Calculated properties

r2SCAN predicts that ErVGe [P4/nmm] has a bulk modulus K of 109 GPa.
r2SCAN predicts that La$_2$YRhO$_6$ [C2/c] has a ΔE$_f$ of -3.06 eV atom⁻¹.
r2SCAN+DMFT at 600 K with a fixed double counting predicts that Ti$_4$Mn$_2$AlC$_5$ [P6$_3$/mmc] (double counting: fixed, bands: r2scan, kelvin: 600) has a share of the density of states projected onto magnetic ions at the poorer gap edge in dynamical mean-field theory (0 if there is no gap or a wide band sets it) of 0.00 %.
r2SCAN+DMFT at 600 K with a fixed double counting, paramagnetic gives ZrMnOs [Imma] a band gap of the paramagnetic state from DMFT of 0.0 eV, a maximum DMFT instantaneous local moment √⟨m_z²⟩ of 2.44 μB and a largest PM-state long-lived site magnetic moment along one axis calculated with DMFT of 1.44 μB.
r2SCAN predicts that the (321) face of Mn$_3$Pd [Pm-3n] has a specific surface energy of 1.65 J m-2.
r2SCAN+U gives Sr$_{16}$Ti$_9$Tc$_7$O$_{48}$ [Fm-3m] a density of 5.60 g cm⁻³ and an energy relative to competing phases of 7 meV per atom.
r2SCAN+rVV10 gives TiP$_3$N$_6$ [C2/c] (remark: the magnetic order is undecided) a largest atom-resolved magnetic moment of 0.65 μB, a magnetisation μ$_{0M}$ of 0.10 T and an energy of the lowest non-ferromagnetic order relative to the ferromagnetic state of 1 meV per magnetic atom.
r2SCAN predicts that Ta$_4$Si [P-1] has a density of 14.41 g cm⁻³, an energy relative to competing phases of 118 meV per atom, a cohesive energy E$_c$ of 7.57 eV atom⁻¹ and a density of states at the Fermi energy of 0.58 per eV per atom.
HSE06 gives PdGeS$_3$ [C2/m] a calculated minimum direct band gap of 2.42 eV.
r2SCAN predicts that NbO2F [R3] has a magnetic moment per atom of 0.00 μ_B/atom.
r2SCAN+rVV10 predicts that Zn2TeSe [P-4m2] has a density of 5.56 g cm⁻³, an energy relative to competing phases of 25 meV per atom and a cohesive energy E$_c$ of 2.80 eV atom⁻¹.
r2SCAN+rVV10 predicts that YSnVS$_5$ [Pbam] has a largest atom-resolved magnetic moment of 1.62 μB, a magnetisation μ$_{0M}$ of 0.00 T and an energy of the lowest non-ferromagnetic order relative to the ferromagnetic state of -2 meV per magnetic atom.